Computed values

formula  system  method  remark  metastable charge-state transition level (4-/3-) referenced to the VBM [eV]  metastable charge-state transition level (4-/3-) under the CBM [eV]
monoclinic HfO2  tungsten on the hafnium site paired with lanthanum on the hafnium site  HSE  some electrons of La_Hf–W_Hf(-4) may be the host's own  5.35  0.33